{"compound": "tin bromide (SnBr2)", "space_group": "Pnma, No. 62", "system": "-3% uniaxial strain along [001]", "method": "rSCAN", "electron effective mass m* [m_e]": 0.54}